With PBEsol on r2SCAN geometries, we obtain for an extra Cs atom in amorphous La2O3 (charge +1, Fermi level at mid-gap, mean over cells' lowest sites) (remark: not checked against measurements; a learned potential made the glass; the glass settled further in some cells; this method may prefer other sites) a solution energy with respect to elemental bulk Cs of -0.85 eV and an E_sol (ref. free Cs atom) of -1.63 eV. Calculations on a Re atom occupying a Ru lattice site in Ru₂Al₃ (space group I4/mmm, #139) (chemical potentials bounded by the elemental phases or spontaneous vacancy formation, competing compounds not considered) with optB86b-vdW on r2SCAN geometries (remark: not checked against measurements) yield a solution energy of Re under Ru-rich conditions, relative to bulk Re of 1.80 eV and a solution energy of Re under Al-rich conditions, relative to bulk Re of 0.12 eV. Calculations on a Ti atom occupying a Si lattice site in IrSi (space group Pnma, #62) (chemical potentials bounded by the elemental phases or spontaneous vacancy formation, competing compounds not considered) with RPBE on r2SCAN geometries (remark: not checked against measurements) yield a solution energy of Ti under Ir-rich conditions, relative to bulk Ti of -0.90 eV and a solution energy of Ti under Si-rich conditions, relative to bulk Ti of 0.43 eV. With optB86b-vdW on r2SCAN geometries, we obtain for a Ga atom occupying a N lattice site in ZrN (space group Fm3̄m, #225) (remark: not checked against measurements) a solution energy of Ga relative to bulk Ga and N₂ of 6.61 eV. With RPBE on rescaled r2SCAN geometries, we obtain for Br trapped at a vacancy of Mo in Mo3Si (space group Pm-3n) (Br next to 6 Mo and 3 Si, including the vacancy's formation, Br taken from Br2 gas, removed Mo referred to the pure element) (remark: not checked against measurements) a solution energy E_sol excluding zero-point energy of 5.01 eV and a heat of solution with the ZPE correction calculated in r2SCAN of 5.03 eV. With optB86b-vdW on r2SCAN geometries, we obtain for a K atom occupying a Hf lattice site in HfB₂ (space group P6/mmm, #191) (remark: not checked against measurements; may not be converged with the cell's size) a solution energy of K relative to bulk K and bulk Hf of 6.90 eV. With RPBE on r2SCAN geometries, we obtain for a Nb atom occupying a Si lattice site in Ni₃Si (space group Pm3̄m, #221) (remark: not checked against measurements) a solution energy of Nb relative to bulk Nb and bulk Si of 0.92 eV. With PBEsol on r2SCAN geometries, we obtain for a Zn atom occupying a Ta lattice site in Ta₂N (space group P3̄1m, #162) (remark: not checked against measurements) a solution energy of Zn relative to bulk Zn and bulk Ta of 2.38 eV.